| Formula | Space group | lab value | Functional | Remark | Enthalpy of formation [eV/atom] |
|---|---|---|---|---|---|
| Pd5Au4Ag2 | P-1, no. 2 | - | PET-MAD-S 1.6 (machine-learned potential) | - | -0.1 |
| YCuS2 | Pnma | - | SOGGA | doubtful: it includes the strain energy of another functional's geometry | -1.4 |
| Nb14PtSn | Cmmm | - | PET-OMAD-S (machine-learned potential) | - | -0.1 |
| MgCdSc3Ag | I4/mmm, no. 139 | - | r2SCAN | - | -0.2 |
| CaNi2P4 | Fddd, no. 70 | - | r²SCAN+rVV10 | doubtful: it includes the strain energy of another functional's geometry | -0.7 |
| chalcopyrite magnesium silicon arsenide | I-42d, no. 122 | - | PET-OMAD-S (machine-learned potential) | - | -0.3 |
| SrPb2F6 | Immm, no. 71 | - | rev-vdW-DF2 | doubtful: it includes the strain energy of another functional's geometry | -3.0 |
| Mg2SiO4 | P-3m1 | Mg2SiO4 (forsterite, Pnma): formation enthalpy -520.4 kcal/mol, or -3.224 eV/atom (298 K) | r²SCAN+D3(BJ) | - | -3.1 |
| RbNa2Au3Sb2 | R-3m, no. 166 | - | SOGGA11 | - | -0.3 |
| Au3TaS4 | P-43m, no. 215 | - | PET-OMat-S (machine-learned potential) | - | -0.4 |
| Mg4La2IrRh | Amm2, no. 38 | - | PET-OMAD-S (machine-learned potential) | - | -0.4 |
| ScNbRuRh | F-43m | - | HSE06 | doubtful: it includes the strain energy of another functional's geometry | -0.7 |
| Cs3As (cesium arsenide) | P6_3cm, no. 185 | - | HSE06 | doubtful: it includes the strain energy of another functional's geometry | -0.3 |
| TaNb3Zn12 | P-6m2 | - | SevenNet-l3i5 (machine-learned potential) | - | 0.0 |
| BaBiBO4 (barium bismuth oxyborate) | C2/m, no. 12 | - | r²SCAN+D3(BJ)-ATM | - | -2.4 |
| Ce2Si7 | Cmmm, no. 65 | - | TM | doubtful: it includes the strain energy of another functional's geometry | -0.5 |
| CaV2O6 | C2/c | CaV2O6 (C2/m): formation enthalpy -2330 kJ/mol (298 K) | PBEsol | - | -2.6 |
| La2Zn3Ga2 | C2/m, no. 12 | - | r2SCAN | - | -0.5 |
| ZrMoS2Te2 | Cm, no. 8 | - | LDA | doubtful: it includes the strain energy of another functional's geometry | -0.8 |
| ordered InAs0.8Sb0.2 | Imm2, no. 44 | - | OFR2 | doubtful: it includes the strain energy of another functional's geometry | -0.3 |
| Ag2CuSbSe4 | I-42m, no. 121 | - | r2SCAN | - | -0.2 |
| Cd2Zn2S3Se | Fmm2, no. 42 | - | MS0 | doubtful: it includes the strain energy of another functional's geometry | -0.7 |
| CoNi2Ga3 | P4/mmm, no. 123 | - | SevenNet-0 (machine-learned potential) | - | -0.4 |
| Ti4VFe5 | P4/mmm, no. 123 | - | r2SCAN | doubtful | -0.2 |
| K2CaBr4 | C2/m | - | PBEsol | - | -2.0 |
| Sr3Fe2PbO9 | P-3m1, no. 164 | - | TM | doubtful: it includes the strain energy of another functional's geometry | -2.0 |
| Sn3Cu2Ag | R-3c, no. 167 | - | PBEsol | - | 0.0 |
| MgHgZn2Te4 | P3m1, no. 156 | - | PET-OMat-S+D3(BJ) (machine-learned potential) | - | -0.4 |
| Mg4Pd6SnPb | C2/m, no. 12 | - | vdW-DF-cx | doubtful: it includes the strain energy of another functional's geometry | -0.6 |
| Li4Al2GaBSe8 | C2, no. 5 | - | LDA | doubtful: it includes the strain energy of another functional's geometry | -0.9 |
| L12 AgCu3 | Pm-3m, no. 221 | - | HSE06 | doubtful: it includes the strain energy of another functional's geometry | 0.1 |
| Bi6O8ICl | I4/mmm, no. 139 | - | MS1 | doubtful: it includes the strain energy of another functional's geometry | -1.1 |